Computed values

Task: estimate the GGA-PBEsol result for Ca6ZrSe8 (Fm-3m) (+2.4% biaxial strain in the (111) plane, other dimensions held).
Answer: strain energy Es 9.611 meV per atom and ⟨σ∥⟩ (tension positive) 2.319 GPa

Q: What does LAK give for AgGaSe2 (P-4m2) (+0.8% uniaxial strain along [110])?
A: The strain energy Es is 0.105 meV per atom and the axial stress under uniaxial loading (tensile positive) is 0.142 GPa.

Q: What does r2SCAN-L give for ordered Cd0.25Zn0.75Se0.75Te0.25 (Pmm2, No. 25) (-1.2% [010] uniaxial strain)?
A: The strain energy Es is 0.930 meV per atom and the axial stress under uniaxial loading (tensile positive) is -0.761 GPa.

Q: What does MACE-MPA-0 (machine-learned potential) give for Sr2CaPbTe4 (P2/m, No. 10) (+1.5% [001] uniaxial strain)?
A: The strain energy Es is 1.232 meV per atom and the axial stress under uniaxial loading (tensile positive) is 0.739 GPa.